Calculated properties

RPBE on r2SCAN geometries run on Mo2N (I41/amd), vacancy-mediated migration of Mn, substituting for Mo, as a complex with a vacant Mo site (remark: not checked against measurements; the host's order may not be its lowest; the perfect host can distort, which makes this less sure; the ideal crystal is unstable in this method; may not be converged with the cell's size) finished: solute–vacancy binding enthalpy at 0 K (positive when the pair is bound) = -0.21 eV
r2SCAN+rVV10 run on amorphous Si4O5N2, one NO molecule, at one cell's bottleneck, in a ring of 8 Si, 3 N and 5 O atoms, centred 1.97 Å from the nearest atom of the undisturbed glass, closest contact O to O 2.41 Å (remark: not checked against measurements; a learned potential made the glass; the search can miss sites where the gas takes an electron or reacts) finished: activation energy for permeation, from the gas phase to the top of the easiest path through the glass = 0.72 eV, ZPE correction to the permeation barrier = 0.05 eV
B2GP-PLYP-D3(BJ)//ωB97X-D3(BJ) run on electron-attachment-induced fragmentation of vapor-phase InBr2I into InBr2⁻ and neutral I (remark: not checked against measurements) finished: Eth (thermochemical, 0 K) = -0.72 eV
r2SCAN+rVV10 run on amino-functionalized HfO2(001) (monoclinic phase, μ-NH2 coverage 3.8/nm², μ-OH coverage 3.8/nm²), reaction NH2* + aniline → NHPh* + NH3, 1.06 nm² periodic slab model (remark: the slab has a lower form) finished: Hf–N bond length of the newly formed bond in the product = 2.29 Å
transition-state theory on HSE06-D3(BJ)//r2SCAN+rVV10 run on amorphous Al2O3 with 7.2 OH per nm², Mo(C6H6)2 adsorbed on a full inhibitor layer of aniline (bound by aniline + OH* → C6H6N* + H2O; 4.5 per nm²), 1.11 nm² cell, gas at 10 Pa (remark: not checked against measurements; a structure isn't fully relaxed; one patch of a glass that a learned potential made; the slab has a lower form; with estimated vibrations) finished: log10 θeq of the intact molecule at 250 °C, neglecting reactions = -7.4
r2SCAN on r2SCAN+rVV10 geometries run on bare Si(100), with buckled dimers (p(2×2)), F atom (in BF2; bonded to B; one of 2 alike) of reacted BF3 (split into BF2 (on Si) and F (on Si)), coverage 0.85 per nm² (remark: other products may be lower) finished: ground-state q_Bader(F) = -0.83 e, q_Bader(F) with the core hole (hole charge included) = -0.02 e, change in adsorbate Bader electron population from the ground state to the core-hole state (overestimates electron transfer) = 0.40
r2SCAN + Landauer transport run on Σ59 (7-13)[11-2] symmetric tilt grain boundary in fcc Ag (remark: this method missed its lab check) finished: resistance-area product = 0.157 fΩ m², average electron reflection coefficient = 12.2 %, Landauer–Büttiker conductance per unit area = 0.7758 ×10¹⁵ S/m²
PBE0-D3(BJ)/SMD//B3LYP-D4 run on H3PO4-assisted hydrolysis of the Si–N bond in the silicon nitride cluster model Si(NHSiH3)2(NH2)-NH2 in aqueous solution, microsolvated by 3 extra waters, 1 mol/L etchant, associative route (remark: this method missed its lab check; ωB97M-V's Si-N barriers are far below those from measured etch rates) finished: Gibbs energy of activation at 25 °C taken as the largest increase from the reactants or any preceding minimum on or off the reaction path = 70.1 kJ/mol, per-bond log10 TST rate (rate in s⁻¹) for 1 M etchant at T = 25 °C = 0.5
r2SCAN+rVV10 run on Ge(110) with one H on each top Ge atom, etch step (*Ge)GeF3 + HF(g) + NH3(g) → *GeH + GeF4(g) + NH3(g) (HF breaking the last Ge-Ge back bond, with NH3 as the proton's relay; once the site has reacted with 2 HF), in-plane supercell area: 1.36 nm2 finished: new Ge–H bond length in the product = 1.54 Å
r2SCAN+rVV10 run on amorphous silicon oxycarbide with 9% C and no H (modelled as Si42C10O64), one HF molecule, at one cell's bottleneck, in a ring of 8 Si, 2 C and 6 O atoms, centred 1.92 Å from the nearest atom of the undisturbed glass, closest contact H to O 1.54 Å (remark: not checked against measurements; the glass is a bond-switching model; for the intact gas, which may also react with the glass) finished: activation energy for permeation, from the gas phase to the top of the easiest path through the glass = 1.30 eV, energy barrier for diffusion along the easiest path through the glass (highest point minus lowest-energy site) = 1.85 eV, ZPE correction to the permeation barrier = 0.09 eV
r2SCAN on r2SCAN+rVV10 geometries run on α-cristobalite SiO2(101) with 4.9 single silanols per nm², C atom (in C12H34N4Zr; bonded to 3 H and C; C-C 1.53 Å; one of 3 alike) of reacted Zr(NEtMe)4 (turned into C12H34N4Zr (with H2 from the slab, on O)), coverage 0.61 per nm² (remark: other products may be lower) finished: ground-state q_Bader(C) = 0.02 e, q_Bader(C) with the core hole (hole charge included) = -1.10 e, change in adsorbate Bader electron population from the ground state to the core-hole state (overestimates electron transfer) = 0.09, highest minus lowest initial-state C 1s core-level shift (CLS) among like atoms = 0.25 eV
B2GP-PLYP-D3(BJ)//ωB97X-D3(BJ) run on gaseous CBr3I, name: tribromoiodomethane (remark: not checked against measurements) finished: electron affinity (vertical) = 1.02 eV, EA_ad = 1.82 eV, negative-ion vertical detachment energy = 2.66 eV
B3LYP-D4/C-PCM run on second intermediate in the aqueous cleavage of the Si-N bond of Si(NH2)3-NH2 (a cluster model of silicon nitride) by H3PO4 with H3O⁺, 3 further explicit waters, etchant at 1 mol/L, its parts already together, associative path; at this point: adduct finished: interatomic distance r(Si-N) for the bond to the departing group = 1.741 Å, new-bond length d(Si–O) = 1.880 Å, angle between the newly formed bond and the leaving-group bond = 91 deg
r2SCAN-D4/SMD//B3LYP-D4 run on the aqueous reaction HF + GeHF(SiH3)2 → GeHF2(SiH3) + SiH4, undissociated molecules at 1 mol/L in pure water, no explicit solvent (remark: checked against only a few measurements; the continuum hydrates HF too weakly) finished: free energy of reaction ΔGr (T = 25 °C) = -55.8 kJ/mol
HSE06 on r2SCAN geometries run on amorphous In-Zn-O with In:Zn = 1:2, In atom (bonded to 6 O at 2.09 to 2.49 Å), defect-free quenched configuration #2 (remark: such values missed their lab check, which had only other elements; a learned potential made the glass; the sign means little, as η is near 1) finished: ¹¹⁵In quadrupolar coupling constant C_Q = -161 MHz
LDA on r2SCAN+rVV10 geometries run on short-circuited Ru(0001)/Hf0.5Zr0.5O2(111)/Ru(0001) capacitor with a polar Pca2_1 film, d = 6 cation planes, ordered cation sublattice, hcp Ru strained to be commensurate with the film, one domain, abrupt junctions, P referred to cubic fluorite, added N to outermost cation ratio of 1/2 at the top junction, P↑ (toward the top) (remark: not checked against measurements; includes any change in the interface's reconstruction) finished: excess-N formation energy E_f relative to the stoichiometric interface (μN from N2 at 0 K, uncorrected) = -1.45 eV per N added
r2SCAN+rVV10//rev-vdW-DF2 run on step BF* + H* → HF* + B* on the (111) facet of Mo (remark: the same calculation in rev-vdW-DF2 missed its lab check; only an estimate, as no saddle converged) finished: ETS − EIS, with the reactants adsorbed separately as the initial state = 1.62 eV
CCSD(T)//PBE0-D3(BJ) run on gas-phase reaction Br2 → 2 Br (remark: not checked against measurements) finished: ΔrH(298 K) = 178.9 kJ/mol
B2GP-PLYP-D3(BJ)//ωB97X-D3(BJ) run on dissociation of an isolated SiCl2I molecule into SiClI and Cl⁻ upon capture of a free electron (remark: not checked against measurements) finished: Eth (thermochemical, 0 K) = -0.60 eV
r2SCAN+rVV10 run on a free-standing (11-20) film of 14 cation layers cut from wurtzite (P63mc) ZnO, bare (remark: not checked against measurements) finished: fraction of the bulk polar displacement present at the slab centre, along the bulk polar direction = 100 %, magnitude of the in-plane cation off-centering relative to the anions at the slab center = 0.625 Å, out-of-plane cation–anion polar displacement magnitude δ⊥ at the film center = 0.002 Å
r2SCAN+rVV10 run on bare TiSi2 (001) substrate (C54 phase), N atom (bonded to H and 2 C, and to Ti of the surface) of intact adsorbed pyrrole, surface coverage 0.64 nm⁻² (remark: the thin slab distorts; the surface is metastable, as it has a lower form) finished: length of the N–H bond = 1.02 Å, shortest N–C bond length = 1.44 Å, longest N–C bond = 1.51 Å, length of the N-Ti bond to the substrate = 2.24 Å, z coordinate relative to the highest non-hydrogen atom of the slab without adsorbate = 2.1 Å
a collision-limit estimate on PBE0-D3(BJ) run on gas-phase reaction [Mo(OMe)5]2 → 2 Mo(OMe)5 (remark: not checked against measurements; a ground state's spin is unsure) finished: log10 of the upper limit to the high-pressure-limit rate constant (s⁻¹) at 200 °C = 10.3, log10 of the upper limit to the high-pressure-limit rate constant (s⁻¹) at 300 °C = 12.3
rev-vdW-DF2 run on decomposition of adsorbed SiH(CH3)2 to adsorbed SiHCH3 and adsorbed CH3 on the W(110) surface (remark: this method missed its lab check) finished: forward barrier Ea,fwd, referenced to the adsorbed reactant = 0.30 eV
LAK on r2SCAN+rVV10 geometries run on tantalum-doped 2H-MoS2 (P63/mmc) at a doping level of 3.7×10²⁰ atoms/cm³ (2% Mo-site substitution), layered bulk crystal, periodic neutral dopants, pristine r2SCAN+rVV10 cell, no SOC (remark: not checked against measurements) finished: hole–dopant coupling strength (RMS matrix element × cell volume, Δk = 0.46 Å⁻¹, 0.31 eV from the VBM) = 110 eV Å³
a collision-limit estimate on CCSD(T)//PBE0-D3(BJ) run on gas-phase reaction NbBr5 → NbBr4 + Br (remark: not checked against measurements) finished: log10 of the upper limit to the high-pressure-limit rate constant (s⁻¹) at 200 °C = -5.7, log10 of the upper limit to the high-pressure-limit rate constant (s⁻¹) at 300 °C = -1.8, log10 of the upper limit to the high-pressure-limit rate constant (s⁻¹) at 400 °C = 1.0
hybrid DFT (HSE06) run on 4H-SiC, P_Si-O_i complex, energetically preferred configuration in each charge state (remark: not checked against measurements) finished: relaxation volume ΔV_rel of the -1 charge state, Fermi energy at the valence band edge = 7.0 Å3, relaxation volume in charge state -1 with the Fermi level at the conduction band minimum = 6.7 Å3, dΔE_f/dε for (001) in-plane biaxial strain (positive in tension), q = -1, εF = 0 at the VBM = -140 meV/%, minimum ∂E_form/∂ε over orientations, uniaxial tension along [100] with lateral relaxation, charge state -1, Fermi level at Ev = -63 meV/%, strain coefficient of the formation energy (tension positive) for uniaxial loading along [100] with free lateral relaxation, most positive over orientations, charge -1, Fermi level at EV = -41 meV/%
ωB97M-V/SMD//B3LYP-D4 run on the first transition state in the aqueous cleavage of the Si-C bond of Si(OH)3-CH2OH (a cluster model of a low-k film, as made or after a plasma) by water, 3 further explicit waters, in pure water, associative path; at this point: Si-O forms and 2 H transfers finished: Si-C Wiberg bond order (bond to the leaving group) = 0.71, IAO partial charge of the central Si = 1.76 e, leaving-carbon IAO charge = -0.48 e, Wiberg bond index of the forming Si–O bond = 0.50
DFT (r2SCAN) run on LuPtAl (Pnma), r2SCAN cell and atomic positions, with c > a > b finished: vF (Fermi-surface average) = 5.79 ×10⁵ m/s
r2SCAN+rVV10//rev-vdW-DF2 run on dissociation of adsorbed CH3CH2OH into adsorbed CH3CH2O and H on Ru(0001) at an EtCp precoverage of 1.9 nm⁻², periodic surface cell of 1.59 square nanometres (remark: the same calculation in rev-vdW-DF2 missed its lab check on clean surfaces' barriers) finished: forward barrier Ea,fwd, referenced to the adsorbed reactant = 0.70 eV, reverse reaction barrier with respect to separately adsorbed products = 1.49 eV
DFT (r2SCAN) run on amorphous InGaZnO4 of low density (5.24 g/cm³), In atom (bonded to 5 O; 3.91 Å from the defect) at an O vacancy (charge +2; the missing O was bonded to 1 Ga and 2 Zn; nearest metals Zn at 1.9 Å, Zn at 2.0 Å, Ga at 2.2 Å, Zn at 3.3 Å and Ga at 3.5 Å) (remark: such values missed their lab check, which had only other elements; a learned potential made the glass) finished: ¹¹⁵In quadrupolar coupling constant C_Q = 155 MHz, quadrupolar asymmetry parameter ηQ = 0.43
DFT (r2SCAN) run on In-site-doped InAs (F-43m) with 5.6×10²⁰ Mg atoms per cm³ (3.12% of that sublattice), ordered neutral dopants, lattice constants fixed at pristine r2SCAN+rVV10 values (remark: the same calculation in HSE06 missed its lab check) finished: relative spin-orbit correction to the hole conductivity mass (host bands held rigid, equal hole density) = 24 %
r2SCAN+rVV10 run on S/Al(111) with 1.2 S atoms nm⁻² adsorbed on the originally clean surface, reaction S(g) → S(surface), in-plane supercell area: 0.83 nm2 (remark: this method missed its lab check) finished: average reaction energy from zero to this coverage = -5.18 eV